DFT (PBEsol) gives WV<sub>3</sub>O<sub>8</sub> in Pmm2 a formation energy of -2.24 eV per atom.
DFT (PBEsol) predicts that ordered Zn<sub>0.5</sub>Hg<sub>0.5</sub>B<sub>2</sub>CSi in Pm has a mean distance from Hg to its 2 nearest neighbours of 2.185 Å and a mean distance from Zn to its 2 nearest neighbours of 1.985 Å.
DFT (PBE) gives I incorporated on the Te sublattice (next to 2 Ga) in AlGaS<sub>2</sub>Te in Imm2 (1 in 6) a net spin moment of the cell of 0.930 μB and a largest spin moment on one atom of 0.180 μB.
r2SCAN meta-GGA predicts that CuPt-ordered Ga2AsSb in R3m has a lattice constant a of 4.177 Å and a lattice constant c of 20.48 Å.
DFT (PBE) gives an atomically thin sheet of SnGeNBr a formation energy of -0.09 eV per atom.
RPBE predicts that Zr<sub>2</sub>TiC<sub>3</sub> in Immm has a theoretical band gap of 0.00 eV.
PET-OMat-S (machine-learned potential) predicts that Ni<sub>3</sub>Sn<sub>2</sub>Bi<sub>2</sub> in C2/m has a bulk modulus of 81 GPa.
DFT-LDA predicts that B20 MnSi(001) surface (9.1 Å film) has a density of states within about 0.2 eV of the Fermi level of 0.606 states/eV per atom, a spin polarisation near the Fermi level of -21.12 % and a largest spin moment on one atom of 3.150 μB.
r2SCAN meta-GGA gives Co9Ag2Cu in Pm a density of states within about 0.4 eV of the Fermi level of 0.787 states/eV per atom, a spin polarisation near the Fermi level of -67.24 % and a largest spin moment on one atom of 1.966 μB.
DFT (PBE) gives ordered MgSn<sub>0.25</sub>Si<sub>0.75</sub>N<sub>2</sub> in P-4 a theoretical widest gap near the Fermi level of 3.015 eV and a theoretical gap between filled and empty levels of 3.015 eV.
DFT (PBEsol) gives Bi incorporated on the Nb sublattice in Z-phase NbCrN (25% Bi) a density of states within about 0.4 eV of the Fermi level of 0.523 states/eV per atom.
PET-MAD-S 1.6 (machine-learned potential) predicts that Sc incorporated on the La sublattice in B1 LaTe (1 in 16) has a substitution energy of 1.41 eV.
r²SCAN+D3(BJ)-ATM predicts that ordered Mg<sub>1.5</sub>Zn<sub>0.5</sub>SnO<sub>4</sub> in R-3m has an electron effective mass of 0.28 electron masses.
Experiment gives bulk SrS (NaCl type, Fm-3m) a smallest direct gap of 4.83 eV (single crystal, 2 K, direct gap at X point). HSE06@PBE gives B1 SrS(110) surface (4.2 Å film) a theoretical smallest direct gap of 3.550 eV.
PBE+D4 predicts that a sheet of Tl2O in R-3m (2 layers) has a theoretical smallest direct gap of 0.990 eV.
DFT (PBEsol) gives the neutral O interstitial in Si<sub>2</sub>CGe in R3m (28-atom cell) a density of states within about 0.4 eV of the Fermi level of 0.147 states/eV per atom.
rev-vdW-DF2 predicts that the neutral Li interstitial in ordered W<sub>0.5</sub>Mo<sub>0.5</sub>SeTe in P-6m2 (24-atom cell, from the pure elements) has a formation energy of -0.13 eV.
rSCAN gives CaHgF<sub>4</sub>(100) surface in Cmmm (10.9 Å film) an ionization energy of 8.27 eV.
DFT (PBE) gives a neutral N vacancy (next to 3 Sn and 2 Zn) in ZnSnN2 in P-6m2 (32-atom cell) a density of states within about 0.4 eV of the Fermi level of 0.162 states/eV per atom.
HSE03 predicts that an atomically thin sheet of SnSi<sub>3</sub>H has a theoretical smallest direct gap of 1.326 eV.
revTPSS gives neutral Si on the Ni site in CoNiSi<sub>4</sub> in R-3m (24-atom cell) a density of states within about 0.4 eV of the Fermi level of 0.262 states/eV per atom.
PET-MAD-S 1.6 (machine-learned potential) gives ordered Cd<sub>0.4</sub>Hg<sub>0.2</sub>Zn<sub>0.4</sub>S in R3m a lowest optical phonon at the zone centre (negative if imaginary) of 20.98 cm⁻¹.
HSE06@PBE predicts that an atomically thin sheet of Bi<sub>3</sub>SbTe<sub>6</sub> in Cm (2 layers) has an ionization energy of 5.02 eV.
rev-vdW-DF2 predicts that an atomically thin sheet of ordered Sn<sub>0.5</sub>Ge<sub>0.5</sub>Se in Pmc2<sub>1</sub> (1 layer) (remark: doubtful) has an ionization energy of 4.90 eV.